According to PBEsol+DMFT, AgVTi<sub>2</sub> in P4<sub>2</sub>/mmc, no. 131 has a computed band gap of 0.00 eV.